Calculated properties

According to HSE06 hybrid DFT, an O vacancy with added F near the interface of nitrided SiO2 on the polar faces of 4H-SiC (interface 1, 4H-SiC(0001) (Si face) against nitrided a-SiO2, site 0.9 Å into the SiO2) (remark: one site in one model) has a net spin moment (charge state +1) of 0.00 μB, a length of the F atom's shortest bond, to Si (charge state +1) of 1.764 Å and an intrinsic atomic orbital (IAO) charge of the F atom (charge state +1) of -0.45 e.